Computed values

At the r2SCAN+rVV10 and r2SCAN level, K2P2S6 (No. 71) shows a band center of the strongest IR absorption of 542 cm⁻¹, an IR intensity of the most intense mode of 1166 km/mol, a sum of IR intensities of 2952 km/mol and a maximum polar LO phonon wavenumber of 698 cm⁻¹.